First-principles data

| Compound | Space group | System | Functional | Remark | Result |
|---|---|---|---|---|---|
| silver nickel fluoride (Ag<sub>6</sub>NiF<sub>12</sub>) | R-3, #148 | (21-31) surface | r²SCAN | - | vacuum work function 6.53 eV |
| Sc3GeSe2 | Immm | (010) surface | r²SCAN | - | E<sub>surf</sub> 0.67 J m-2 |
| half-Heusler CePtBi | - | - | the relaxation of a second structure type (r²SCAN) | - | DFT energy gap difference (PbFCl-type minus starting phase) -0.13 eV; ΔV/V for the transformation to the PbFCl structure type -0.30 % |
| As<sub>2</sub>TeS<sub>2</sub> | C2/m, #12 | - | r²SCAN+rVV10 | - | E<sub>f</sub> -0.09 eV per atom |
| CaRh5P3 | Cmcm | (130) surface | r²SCAN | - | E<sub>surf</sub> 1.42 J m-2 |
| manganese nickel phosphide (Mn<sub>3</sub>NiP<sub>2</sub>) | Pmc2<sub>1</sub>, #26 | - | r²SCAN | - | E<sub>f</sub> -0.61 eV per atom |
| ZrNbCu intermetallic | P4/nmm, #129 | (102) surface | r²SCAN | - | vacuum work function 3.63 eV |
| NiV2S4 | C2/m | - | r²SCAN | - | net magnetization 0.29 μ_B/atom |
| sodium ruthenium oxide (Na<sub>4</sub>RuO<sub>4</sub>) | I4/m, #87 | - | r²SCAN+DMFT at 600 K, paramagnetic | - | largest instantaneous local magnetic moment along one axis from DMFT 2.11 Bohr magnetons; largest long-lived local moment along one axis in paramagnetic DMFT 1.66 Bohr magnetons; paramagnetic DFT+DMFT gap 0.0 eV |
| Fe<sub>5</sub>Co<sub>3</sub> intermetallic | Im-3m, #229 | - | r²SCAN+DMFT at 600 K with a fixed double counting | - | magnetic-ion share of the DMFT DOS at the gap edge where that share is smaller (0 if gapless or if a wide band sets the gap) 0.00 %; DMFT lasting moment m averaged over the Fe sites 2.11 Bohr magnetons |
| Ba2CaB6O12 | R-3 | (10-17) surface | r²SCAN | - | E<sub>surf</sub> 0.54 J m-2 |
| magnesium aluminum oxide (MgAl<sub>10</sub>O<sub>16</sub>) | P2/m, #10 | - | G0W0 with the Bethe-Salpeter equation (from r²SCAN) | - | theoretical optical energy gap from BSE on top of G0W0 7.01 eV; theoretical E<sub>b</sub> of the optical-gap exciton 0.55 eV |
| MnFe8 | I4/mmm | - | r²SCAN | - | ρ<sub>calc</sub> 7.79 g/cc; decomposition energy ΔE<sub>d</sub> (compound minus competing phases) 47 meV per atom; E<sub>coh</sub> per atom 4.46 eV per atom; DOS(E<sub>F</sub>) 0.70 per eV per atom |
| CaCu<sub>4</sub>In intermetallic | F-43m, #216 | - | r²SCAN | - | bulk modulus 98 GPa |
| rubidium copper manganese selenide (RbCuMnSe<sub>2</sub>) | I-4m2, #119 | - | HSE | - | theoretical bandgap 2.55 eV |
| Zr<sub>5</sub>Sn<sub>4</sub> intermetallic | P6<sub>3</sub>/mcm, #193 | (10-11) surface | r²SCAN | - | vacuum work function 3.91 eV |
| barium lead oxide (BaPbO<sub>2</sub>) | C2/c, #15 | - | HSE | - | theoretical smallest direct gap 2.65 eV; theoretical band gap with SOC 2.58 eV |
| Y<sub>6</sub>Ir<sub>5</sub> intermetallic | I4/mmm, #139 | - | r²SCAN | - | ρ<sub>calc</sub> 10.45 g/cc; decomposition energy ΔE<sub>d</sub> (compound minus competing phases) 49 meV per atom; E<sub>coh</sub> per atom 6.30 eV per atom; DOS(E<sub>F</sub>) 0.41 per eV per atom |
| cerium rhodium platinum boride (Ce<sub>2</sub>Rh<sub>4</sub>Pt<sub>2</sub>B) | P4/mmm, #123 | (112) surface | r²SCAN | - | vacuum work function 4.13 eV |
| CaCu<sub>2</sub>Zn<sub>9</sub> intermetallic | I4<sub>1</sub>/amd, #141 | temperature: 300 | r²SCAN | without scattering by electrons; metallic, and in good metals electrons carry most of the heat; the lattice part leaves out scattering by electrons, so may be too high | phonon thermal conductivity κ<sub>ph</sub> in the direction where it is highest, from the Boltzmann equation with r2SCAN at room temperature 1.76 W/(m·K); Tr(κ<sub>L</sub>)/3 of the isotopically pure material at room temperature (BTE, r2SCAN functional) 1.61 W/(m·K); r2SCAN phonon thermal conductivity in the a direction at room temperature from Boltzmann transport theory 1.51 W/(m·K); lattice thermal conductivity along the b axis at room temperature (BTE, r2SCAN) 1.51 W/(m·K); c-axis lattice thermal conductivity at room temperature from the Boltzmann transport equation with r2SCAN 1.76 W/(m·K) |
| Mn2Fe3Ga3 | Cm | - | r²SCAN | - | largest site-resolved magnetic moment 3.52 Bohr magnetons; net magnetization 0.00 T; magnitude of the spin polarisation of the Fermi-level density of states 0.00 %; energy advantage of parallel spin alignment over the best alternative arrangement -39 meV per magnetic atom |
| cesium zirconium selenide (Cs<sub>2</sub>ZrSe<sub>3</sub>) | Cmcm, #63 | - | a photovoltaic cell's simulation (drift-diffusion, with HSE06's gap and AMSET on r²SCAN's bands) | - | light-to-electricity conversion efficiency under the lamp 13.1 %; fill factor under lamp illumination 79 %; short-circuit current per unit incident power under lamp illumination 151 mA/W; PV cell open circuit voltage under lamp irradiation 1.09 V |
| Ni<sub>3</sub>Rh intermetallic | P6<sub>3</sub>/mmc, #194 | - | r²SCAN | - | largest site-resolved magnetic moment 0.92 Bohr magnetons; net magnetization 0.87 T; magnitude of the spin polarisation of the Fermi-level density of states 81 %; energy advantage of parallel spin alignment over the best alternative arrangement 63 meV per magnetic atom |
| Ba<sub>3</sub>Sb<sub>2</sub>P | P-62m, #189 | (11-21) surface | r²SCAN | may be polar | E<sub>surf</sub> 0.59 J m-2 |
| NiF3 | R-3 | - | r²SCAN+U | - | G 45 GPa; E 107 GPa |
| bismuth magnesium oxide (BiMgO<sub>3</sub>) | R3, #146 | - | r²SCAN | - | ρ<sub>calc</sub> 7.41 g/cc; decomposition energy ΔE<sub>d</sub> (compound minus competing phases) 76 meV per atom; E<sub>coh</sub> per atom 4.28 eV per atom |
| ordered ZnTe<sub>0.2</sub>Se<sub>0.8</sub> | I-4m2, #119 | (100) surface | r²SCAN+rVV10 | - | E<sub>surf</sub> 0.51 J m-2 |
| rhombohedral Al<sub>4</sub>C<sub>3</sub> | - | - | HSE | - | theoretical smallest direct gap 2.90 eV |
| Li<sub>2</sub>Fe<sub>2</sub>Si<sub>4</sub>O<sub>11</sub> | P-1, #2 | - | r²SCAN+U | - | ρ<sub>calc</sub> 3.28 g/cc; decomposition energy ΔE<sub>d</sub> (compound minus competing phases) 5 meV per atom |
| platinum tin silicide (PtSnSi) | P4/nmm, #129 | - | r²SCAN+rVV10 | - | ρ<sub>calc</sub> 9.89 g/cc; decomposition energy ΔE<sub>d</sub> (compound minus competing phases) 76 meV per atom; E<sub>coh</sub> per atom 5.18 eV per atom; DOS(E<sub>F</sub>) 0.30 per eV per atom |
| vuorelainenite (MnV<sub>2</sub>O<sub>4</sub>) | - | - | r²SCAN | - | bulk modulus 177 GPa |
| strontium aluminum nitride (Sr<sub>3</sub>Al<sub>3</sub>N<sub>5</sub>) | P-1, #2 | - | derived from G0W0 from HSE06 | - | G0W0 correction to the HSE06 band gap 0.70 eV |